Computed values

KGeCl3 [P212121, #19] / r2SCAN+rVV10 / formation energy from the elements -1.53 eV atom⁻¹
half-Heusler AuMnSb / DFT (PBE) / formation energy from the elements 0.06 eV atom⁻¹
Fe2Rb2Cs5F11 [Cmmm, #65] / r2SCAN+U / formation energy from the elements -2.79 eV atom⁻¹
TaMnO3F [Cc, #9] / r2SCAN+U / formation energy from the elements -2.90 eV atom⁻¹
NaTiF4 [Cmmm] / r2SCAN meta-GGA / formation energy from the elements -3.47 eV atom⁻¹
MgAc2O4 [I4/mmm, #139] / r2SCAN meta-GGA / formation energy from the elements -3.41 eV atom⁻¹
Cu11S8 [R3m, #160] / r2SCAN meta-GGA / formation energy from the elements -0.23 eV atom⁻¹
TiNi2Mg4O8 [I4/mmm, #139] / HSE06 hybrid DFT / formation energy from the elements -2.52 eV atom⁻¹